Simulation summary

superlattice of alternating (100) layers of anatase TiO2 and GeO2, 2 and 2 cation planes in turn, stress-free, space group Pmna by r2SCAN+rVV10 (remark: not checked against measurements) => O-projected weight of the valence band edge 0.98, fraction of Ti character at the bottom of the conduction band 0.56, fraction of O character at the bottom of the conduction band 0.25, fraction of Ge character at the bottom of the conduction band 0.19